1. Al₂SrTe₄ (space group P4/nbm, tetragonal): r2SCAN+rVV10 electrons per atom (filled shells, Al 3p) 1.8, electrons per atom (filled shells, Te 5s) 1.7, band centre from the valence band top (filled shells, Te 5s) -10.39 eV, electrons per atom (filled shells, Te 5p) 4.6, band centre from the valence band top (filled shells, Te 5p) -1.85 eV
2. ordered SrPd₂Sb₁.₅As₀.₅ (space group P4̄m2, tetragonal): r²SCAN electrons per atom (filled shells, Pd 4d) 9.4, band centre from the Fermi level (filled shells, Pd 4d) -3.28 eV, electrons per atom (filled shells, Sb 5s) 1.7, band centre from the Fermi level (filled shells, Sb 5s) -9.71 eV, electrons per atom (filled shells, Sb 5p) 3.7, band centre from the Fermi level (filled shells, Sb 5p) -3.21 eV
3. Mn₆ScAs₄ (space group P6̄m2, hexagonal): r²SCAN electrons per atom (filled shells, As 4p) 4.2, band centre from the Fermi level (filled shells, As 4p) -4.23 eV
4. NbLa₂N₃ (space group C2/c, monoclinic): r²SCAN electrons per atom (filled shells, La 5d) 1.5, band centre from the Fermi level (filled shells, La 5d) -3.23 eV, electrons per atom (filled shells, La 4f) 0.2, band centre from the Fermi level (filled shells, La 4f) -2.73 eV, electrons per atom (filled shells, Nb 4d) 3.2, band centre from the Fermi level (filled shells, Nb 4d) -3.90 eV
5. YHPo (space group P6̄m2, hexagonal): r²SCAN electrons per atom (filled shells, Y 4d) 2.0, band centre from the valence band top (filled shells, Y 4d) -2.50 eV, electrons per atom (filled shells, H 1s) 1.2, band centre from the valence band top (filled shells, H 1s) -3.53 eV, electrons per atom (filled shells, Po 6p) 4.4, band centre from the valence band top (filled shells, Po 6p) -2.23 eV
6. AgNiO₄ (space group P1̄, triclinic): r2SCAN+U electrons per atom (filled shells, Ag 4d) 9.6, band centre from the Fermi level (filled shells, Ag 4d) -3.35 eV, electrons per atom (filled shells, Ni 3d) 8.2, band centre from the Fermi level (filled shells, Ni 3d) -3.94 eV, electrons per atom (filled shells, O 2p) 4.5, band centre from the Fermi level (filled shells, O 2p) -5.03 eV
7. InSbBr4 (space group C2/c): r2SCAN+rVV10 electrons per atom (filled shells, Br 4p) 5.3, band centre from the valence band top (filled shells, Br 4p) -2.49 eV
8. BiAg₂KCl₆ (space group R3, rhombohedral): r2SCAN+rVV10 electrons per atom (filled shells, K 3p) 6.0, band centre from the valence band top (filled shells, K 3p) -12.62 eV, electrons per atom (filled shells, Ag 4d) 9.9, band centre from the valence band top (filled shells, Ag 4d) -1.91 eV, electrons per atom (filled shells, Bi 6s) 2.0, band centre from the valence band top (filled shells, Bi 6s) -9.93 eV
9. CrMnY₂O₆ (space group P2₁/c, monoclinic): r2SCAN+U electrons per atom (filled shells, Y 4d) 1.2, band centre from the valence band top (filled shells, Y 4d) -4.27 eV, electrons per atom (filled shells, Mn 3d) 4.9, band centre from the valence band top (filled shells, Mn 3d) -4.05 eV, electrons per atom (filled shells, Cr 3d) 4.1, band centre from the valence band top (filled shells, Cr 3d) -2.88 eV
10. Sc₆GeAs₂Te₃ (space group C2/m, monoclinic): r²SCAN electrons per atom (filled shells, Sc 3d) 1.8, band centre from the Fermi level (filled shells, Sc 3d) -2.81 eV, electrons per atom (filled shells, Ge 4s) 1.5, band centre from the Fermi level (filled shells, Ge 4s) -8.68 eV, electrons per atom (filled shells, Ge 4p) 3.5, band centre from the Fermi level (filled shells, Ge 4p) -2.17 eV
11. AuCuTiHf (space group P4mm, tetragonal): r²SCAN electrons per atom (filled shells, Au 5d) 9.6, band centre from the Fermi level (filled shells, Au 5d) -5.37 eV
12. CeSrCs₂Se₄ (space group P2/m, monoclinic): r2SCAN+rVV10 electrons per atom (filled shells, Cs 5p) 6.0, band centre from the valence band top (filled shells, Cs 5p) -8.11 eV, electrons per atom (filled shells, Ce 5d) 2.1, electrons per atom (filled shells, Ce 4f) 1.0, band centre from the valence band top (filled shells, Ce 4f) -0.67 eV, electrons per atom (filled shells, Se 4p) 5.0
13. Pd₅MnSc₆ (space group Immm, orthorhombic): r²SCAN electrons per atom (filled shells, Sc 3d) 1.8, band centre from the Fermi level (filled shells, Sc 3d) -2.25 eV, electrons per atom (filled shells, Mn 3d) 5.5, band centre from the Fermi level (filled shells, Mn 3d) -3.56 eV, electrons per atom (filled shells, Pd 4d) 9.3, band centre from the Fermi level (filled shells, Pd 4d) -3.69 eV
14. KIrHF₆ (space group P1, triclinic): r²SCAN electrons per atom (filled shells, F 2p) 5.6, band centre from the valence band top (filled shells, F 2p) -4.65 eV
15. In₃Ir₂Ba₂ (space group C2/m, monoclinic): r²SCAN electrons per atom (filled shells, In 5p) 2.3, band centre from the Fermi level (filled shells, In 5p) -2.84 eV
16. Pd5SbTe (space group P4/mmm): r²SCAN electrons per atom (filled shells, Te 5s) 1.7, band centre from the Fermi level (filled shells, Te 5s) -12.97 eV, electrons per atom (filled shells, Te 5p) 4.1, band centre from the Fermi level (filled shells, Te 5p) -5.01 eV
17. ThTeO₅ (space group C2/c, monoclinic): r²SCAN electrons per atom (filled shells, Th 6d) 1.3, band centre from the valence band top (filled shells, Th 6d) -3.05 eV, electrons per atom (filled shells, Th 5f) 0.6, band centre from the valence band top (filled shells, Th 5f) -2.00 eV, electrons per atom (filled shells, Te 5s) 0.7, band centre from the valence band top (filled shells, Te 5s) -9.60 eV
18. In₂Au₄Ag₃ (space group C2/m, monoclinic): r²SCAN electrons per atom (filled shells, In 5p) 2.5, band centre from the Fermi level (filled shells, In 5p) -3.85 eV
19. GaZrHf₄ (space group C2/m, monoclinic): r²SCAN electrons per atom (filled shells, Ga 4p) 2.5, band centre from the Fermi level (filled shells, Ga 4p) -2.52 eV
20. MoKOCl₄ (space group P2₁/c, monoclinic): r2SCAN+U+rVV10 electrons per atom (filled shells, Cl 3p) 5.4, band centre from the valence band top (filled shells, Cl 3p) -1.86 eV
21. Li₃MnO₄ (lithium manganate(V)) (space group Pmn2₁, orthorhombic): r2SCAN+U electrons per atom (filled shells, Mn 3d) 4.8, band centre from the valence band top (filled shells, Mn 3d) -4.37 eV, electrons per atom (filled shells, O 2p) 5.0, band centre from the valence band top (filled shells, O 2p) -2.92 eV
22. Na3LiFeH6 (space group R-3m): r²SCAN electrons per atom (filled shells, Fe 3d) 7.2, band centre from the valence band top (filled shells, Fe 3d) -0.63 eV, electrons per atom (filled shells, H 1s) 1.4, band centre from the valence band top (filled shells, H 1s) -3.54 eV
23. PtZrSc₂O (space group P4/mmm, tetragonal): r²SCAN electrons per atom (filled shells, Sc 3d) 1.8, band centre from the Fermi level (filled shells, Sc 3d) -2.12 eV, electrons per atom (filled shells, Zr 4d) 3.0, band centre from the Fermi level (filled shells, Zr 4d) -2.13 eV, electrons per atom (filled shells, Pt 5d) 8.9, band centre from the Fermi level (filled shells, Pt 5d) -3.30 eV
24. Zr₂ScBa₃O₉ (space group P3̄m1, trigonal): r²SCAN electrons per atom (filled shells, O 2p) 5.1, band centre from the Fermi level (filled shells, O 2p) -1.54 eV